formula & space group & functional & remark & result \\
\hline
La3ZnO6 & Cmc21, no. 36 & r2SCAN meta-GGA & - & D_calc 6.02 g/cm³; energy relative to the most stable decomposition products 89 meV per atom; cohesive energy (E_coh) 6.05 eV/atom \\
Al5O6(BO3) & Cmc21, no. 36 & r2SCAN+rVV10 & - & net magnetization 0.00 μB/atom \\
(111) Nb12InSn3 surface & Pmmm, no. 47 & DFT (PBEsol) & - & surface energy per unit area 2.18 J/m² \\
NdHfSbO6 & P312 & HSE06 hybrid DFT & 4f levels left out & computed smallest direct gap 5.37 eV; computed E_g (with SOC) 5.17 eV \\